crystal; case; theory; remark; result
the gas-phase reaction Ni(PF3)4 → Ni(PF3)3 + PF3; -; PBE0-D3(BJ); -; "Ni-P bond length to the leaving ligand in the reactant 2.074 Å; total bond order to the leaving ligand (Wiberg-Mayer analysis) 0.51; reciprocal of the compliance constant of the bond that breaks 203 N/m; Bader fragment charge of the leaving ligand before dissociation 0.02 e; electronic dissociation energy to unrelaxed fragments 189 kJ mol⁻¹"
atomic O adsorbed on α-quartz SiO2(0001) with 9.7 geminal silanols per nm²; coverage 0.70 per nm², reacted: O2H (with OH from the surface, on Si); r2SCAN+rVV10; "this method missed its lab check; other products may be lower"; reactive adsorption energy from the gas (negative if exothermic) -1.57 eV
W(110) with adsorbed W(CH₃)₂; -; rev-vdW-DF2; -; "shortest adsorbate-surface W-W bond length 2.51 Å; nearest-neighbour C_ads–W_surf distance 2.45 Å; nearest-neighbour H_ads–W_surf distance 2.13 Å; W–C bond length in the adsorbate 2.19 Å; longest carbon-hydrogen bond length in the adsorbate 1.15 Å"
two-atom system of uncharged Sr and Mo in free space; state: lowest found, energy reference: free atoms; scalar-relativistic r2SCAN; not checked against measurements; "interatomic potential energy U(r) at r = 0.8 Å 492.5 eV; interatomic potential energy U(r) at r = 0.9 Å 311.8 eV; interatomic potential energy U(r) at r = 1 Å 198.8 eV; interatomic potential energy U(r) at r = 1.1 Å 127.1 eV; interatomic potential energy U(r) at r = 1.2 Å 82.31 eV; interatomic potential energy U(r) at r = 1.3 Å 53.83 eV"